Calculated properties

Calculations on Hf4PtCu [P4/mmm, #123] with r2SCAN meta-GGA yield an energy of formation of -0.46 eV/atom. With r2SCAN meta-GGA, we obtain for InScAlN3 [C2/m, #12] an energy of formation of -1.06 eV/atom. With HSE06 hybrid DFT, we obtain for ordered Fe2Sb0.5As0.5 [Imma, #74] an energy of formation of -0.02 eV/atom. With r2SCAN meta-GGA, we obtain for TlGaF4 [P4/mmm] an energy of formation of -2.61 eV/atom. Calculations on CaRhAl4Si2 [P4/mmm, #123] with HSE06 hybrid DFT (remark: doubtful: it includes the strain energy of another functional's geometry) yield an energy of formation of -0.61 eV/atom. With PET-OMat-S (machine-learned potential), we obtain for ScAgZn2 [Fm-3m] an energy of formation of -0.29 eV/atom. With GGA-PBEsol, we obtain for TiIrHgAl [F-43m, #216] an energy of formation of -0.37 eV/atom. With PET-OMAD-S (machine-learned potential), we obtain for Sr2IrH5 [I4mm, #107] an energy of formation of -0.65 eV/atom. With HSE06 hybrid DFT, we obtain for CdTl4Sb4Se [R3m, #160] an energy of formation of -0.05 eV/atom. Calculations on ZrV3B4 [Pmm2, #25] with PET-OMat-S (machine-learned potential) yield an energy of formation of -0.73 eV/atom. With MACE-MPA-0 (machine-learned potential), we obtain for Sc2Fe2Al [Immm, #71] an energy of formation of -0.29 eV/atom. With r2SCAN meta-GGA, we obtain for Rb2N3I [P4/mbm] an energy of formation of -0.77 eV/atom. With r²SCAN+rVV10, we obtain for MgSiO3 (magnesium metasilicate) [P2_1/m, #11] an energy of formation of -3.09 eV/atom. Experiment gives MgSiO3 (enstatite, Pbca) a formation enthalpy of -1545.1 kJ/mol (298 K). With PBEsol+D3(BJ), we obtain for Mg8Te7O [P3m1, #156] (remark: doubtful: it includes the strain energy of another functional's geometry) an energy of formation of -0.91 eV/atom. With GGA-PBEsol, we obtain for Mg2PbSnS4 [Pmm2] an energy of formation of -0.94 eV/atom. Calculations on Ca2Mg2AsTe2Cl [Imm2, #44] with r2SCAN meta-GGA yield an energy of formation of -1.46 eV/atom.